orthorhombic cesium potassium sodium telluride (Cs₂KNaTe₂) [Cmcm], element: Cs; DFT-PBEsol; lowest frequency of the zone-centre optic modes and the cell-doubling phonons, calculated with PBEsol 19 1/cm
CsYMgTe3 [Cmcm], element: Cs; DFT-PBEsol; lowest frequency of the zone-centre optic modes and the cell-doubling phonons, calculated with PBEsol 15 1/cm